Computed values

Compound	Symmetry	System	experiment	Functional	Result
wurtzite GaN	P63mc	-	thermal conductivity = 2.25 W/(cm K) (wurtzite, 300 K), thermal conductivity = 2 W/(cm K) (single crystal, 1e+18 carriers per cm³, in the basal plane, 298 K, n-type, laser flash), thermal conductivity = 2 W/(cm K) (single crystal, 1e+18 carriers per cm³, along c, 298 K, n-type, laser flash)	r²SCAN	κ_l,avg (300 K) 232.7 W m-1 K-1; 300 K lattice thermal conductivity (LTC) transverse to the c axis 231.0 W m-1 K-1; c-axis κ_lat at room temperature 236.1 W m-1 K-1; average lattice thermal conductivity of the isotopically pure crystal at room temperature 320.2 W m-1 K-1
GeSi2	P-3m1	+3% biaxial strain in the (0001) plane	-	PET-OMat-S (machine-learned potential)	κ_l,avg (300 K) 57.84 W m-1 K-1; 300 K lattice thermal conductivity (LTC) transverse to the c axis 63.97 W m-1 K-1; c-axis κ_lat at room temperature 45.58 W m-1 K-1; average lattice thermal conductivity of the isotopically pure crystal at room temperature 65.59 W m-1 K-1
InAl2P2Sb	Cm	+2.4% uniaxial strain along [100]	-	PET-OMat-S (machine-learned potential)	κ_l,avg (300 K) 16.48 W m-1 K-1; average lattice thermal conductivity of the isotopically pure crystal at room temperature 16.59 W m-1 K-1
Al4PAs3	Pmm2	-1.5% uniaxial strain along [001]	-	PET-MAD-S 1.6 (machine-learned potential)	κ_l,avg (300 K) 56.80 W m-1 K-1; average lattice thermal conductivity of the isotopically pure crystal at room temperature 56.80 W m-1 K-1